MACE-MPA-0 (machine-learned potential) predicts that Cu7PtIn (Imm2) has a G_VRH of 43.61 GPa, a VRH-averaged elastic modulus E of 117.5 GPa, a polycrystalline Poisson's ratio ν (Hill average) of 0.347, a polycrystalline longitudinal sound velocity of 4.255 km/s, a transverse sound velocity vt of the polycrystalline aggregate of 2.057 km/s and a θD from the mean sound velocity of 289.0 K.
rVV10 gives FePdAs (P4/nmm) a lowest zone-centre optic mode frequency (negative when imaginary) of 71.14 cm^-1.
r2SCAN predicts that BaPbNCl (Pmm2) (at 6 GPa) has a lattice parameter a of 3.641 Å, a b of 5.497 Å, a lattice constant c of 4.803 Å, a crystal density of 6.805 g/cm³, an average distance from each atom to its closest neighbor of 2.544 Å and a distance from lead to the closest atom in its first coordination shell of 2.285 Å.
PBEsol predicts that CdAlSbTe (R3m) has a calculated Eg (direct) of 0.950 eV.
PET-MAD-S 1.6 (machine-learned potential) gives Ti3AlC2 MAX phase (-3% (11-20) biaxial strain, out-of-plane dimension fixed) a strain energy per atom of 29.73 meV atom⁻¹ and an average of the two in-plane principal stresses (tension taken as positive) of -13.25 GPa.
PBEsol predicts that Fe2Pt7 (P-31m) (+1% [0001] uniaxial strain) has a near-Fermi-level density of states (DOS, window half-width ≈ 0.2 eV) of 0.941 states/eV per atom, an electron spin polarization in an energy window around EF of -23.43 %, a max. atomic spin moment ms of 3.095 μB, a magnetocrystalline anisotropy energy (positive for an easy axis) of -0.484 meV atom⁻¹, a K_MCA (> 0 for an easy axis) of -5.352 MJ/m³ and a M_orb for the most magnetic atomic species of 0.078 μB.
r2SCAN gives Ti2Ru (P-3m1) a C13 of 132.9 GPa, a C33 of 246.5 GPa, a C44 of 90.22 GPa, a max. atomic spin moment ms of 1.286 μB, a polycrystalline Poisson's ratio ν (Hill average) of 0.312 and a polycrystalline longitudinal sound velocity of 6.199 km/s.
GAM gives Y4GeBiSe2 (Imma) (Imma site ordering, fraction of unlike pairs = 62%) a calculated energy gap of 0.00 eV.
MACE-MPA-0 (machine-learned potential) gives Zr3W2 (I4/mmm) (ε = +1.6% along [001], all other strain components zero) a strain energy per atom of 2.281 meV atom⁻¹ and a uniaxial stress (+ tensile, − compressive) of 2.276 GPa.
BLYP predicts that elpasolite Cs2NaYBr6 (Fm-3m) (+0.8% biaxial strain in the (001) plane) has a strain energy per atom of 0.537 meV atom⁻¹ and an average of the two in-plane principal stresses (tension taken as positive) of 0.263 GPa.
LDA predicts that Na2ZnBr2I2 (P1) (on the lattice of Ag2ZnBr2I2) has a calculated energy gap of 2.87 eV.
MACE-MPA-0 (machine-learned potential) gives ZnCdSn4O6 (Pm) (remark: without LO-TO splitting) a highest phonon wavenumber at q = 0 (without LO–TO splitting) of 533 cm^-1.
HSE06 gives corundum-type In2S3 (-1% [11-20] uniaxial strain) an average strain perpendicular to the loading direction of 0.367 %.
LDA predicts that HCl (I4mm) (at 1.5 GPa) has an enthalpy difference with respect to the Pnma structure of 78.73 meV atom⁻¹.
PET-OMat-S (machine-learned potential) gives ε-Co (P4132) ((110)-plane biaxial strain: -4.5%) a strain energy per atom of 46.72 meV atom⁻¹ and an average of the two in-plane principal stresses (tension taken as positive) of -16.13 GPa.
r2SCAN gives CsMg2Cd2As3 (Pmmm) a volume of 27.5 Å3/atom.
HSE06 predicts that YLu5Ru4Ni2 (I4/mmm) (at 3 GPa) has a volume of 18.0 Å3/atom.
vdW-DF3-opt2 gives SrS3 (P-421m) a C33 of 81.37 GPa, a C44 of 28.41 GPa, a polycrystalline Poisson's ratio ν (Hill average) of 0.235, a polycrystalline longitudinal sound velocity of 4.926 km/s, a transverse sound velocity vt of the polycrystalline aggregate of 2.899 km/s and a θD from the mean sound velocity of 342.6 K.
HISS gives CSe2 (Cmce) a calculated energy gap of 3.43 eV.
PBE0 predicts that CsBrCl2 (P63/mmc) ((0001)-plane biaxial strain: +3%) has a calculated energy gap of 4.74 eV.
SevenNet-l3i5 (machine-learned potential) predicts that CrIr2Ni9 (P4/mmm) has a compression modulus of 232 GPa.
LDA gives Rb3RhH6 (Fm-3m) a polycrystalline Poisson's ratio ν (Hill average) of 0.254, a polycrystalline longitudinal sound velocity of 3.627 km/s, a transverse sound velocity vt of the polycrystalline aggregate of 2.083 km/s and a θD from the mean sound velocity of 278.0 K.
r2SCAN gives half-Heusler HoNiBi (remark: doubtful: the cells may be in different spin or electronic states, so their differences needn't come from the stated change) a volume of 22.5 Å3/atom.
HISS predicts that ScTaNi4Ga2 (P-6m2) has a near-Fermi-level density of states (DOS, window half-width ≈ 0.2 eV) of 0.446 states/eV per atom.